CsCl-type PdAl, under biaxial strain of +0.8% in the (001) plane by GGA-PBEsol (remark: doubtful: the k-mesh, or the interpolation on it, may be too coarse) → volume 14.1 Å3/atom
niobium disilicide (P6/mmm) by r²SCAN (remark: doubtful) → density of states within about 0.2 eV of the Fermi energy 0.591 states/eV per atom, average band velocity magnitude at E$_F$ 6.740 10⁵ m/s
HfCrAl$_6$ (P4/mmm) by r²SCAN (remark: doubtful; without LO-TO splitting) → maximum zone-center phonon frequency (no LO-TO splitting) 351 cm^-1
Sr$_4$CaZn (P4/mmm) by HSE → second-order elastic constant C$_{33}$ 20.75 GPa, second-order elastic constant C$_{44}$ 9.55 GPa, Poisson's ratio (Hill) 0.282, v$_L$ (polycrystal) 2.995 km/s, transverse elastic wave velocity in the polycrystal 1.651 km/s, Θ$_D$ (elastic) 153.3 K
TlPbGeO$_3$F (P$\bar{6}$m2) by HSE → calculated energy band gap 3.34 eV
CuCl (F-43m), on the lattice of CuBr by r²SCAN → mean NN distance 2.449 Å, average distance from the Cl site to its 4 nearest neighbors 2.449 Å
Hf2Cu2AlSiAs2 (P-4m2) by HSE → volume 16.2 Å3/atom
Ag5Pt2 (I4/mmm), on the lattice of Ag5Cu2 by HSE → calculated energy band gap 0.00 eV
InGa3AlSb5 (Cm) by GGA-PBEsol (remark: doubtful: it relaxed to a cell whose proportions differ from the given one's by over 8%) → lowest optical-branch frequency at the BZ center (negative for an imaginary mode) 29.22 cm^-1
Cs2IrBr5 (P4/mmm) by WC (remark: doubtful: it includes the strain energy of another functional's geometry) → E$_{form}$ -1.14 eV per atom
Ca$_2$N$_2$Br (C2/c), under biaxial strain of -0.5% in the (010) plane by GGA-PBEsol (remark: doubtful: the average over energy may be far from the value at the Fermi level itself, and can even change the other way) → density of states within about 0.2 eV of the Fermi energy 0.410 states/eV per atom
PdPt$_3$Si$_4$ (P$\bar{1}$), -3% uniaxial deformation along [100] by HSE → volume 14.7 Å3/atom
Al₃GaInY₂P₇ (No. 8) by r²SCAN → D$_{calc}$ 3.281 g cm⁻³, mean NN distance 2.429 Å, lattice parameter a 18.11 Å, unit cell dimension b 4.027 Å, lattice parameter c 9.865 Å, conventional unit-cell parameter β 111.8 °
Ti$_2$TaIr (Ama2) by HSE → calculated energy band gap 0.00 eV
CrMnPt$_6$ (P4/mmm) by DFT-LDA → density of states within about 0.2 eV of the Fermi energy 1.140 states/eV per atom, spin polarization around the Fermi energy 50.76 %, largest single-site spin moment (m$_{max}$) 3.515 μB
NbRh$_5$ (Cmmm), under biaxial strain of -1.6% in the (010) plane by r²SCAN → calculated energy band gap 0.00 eV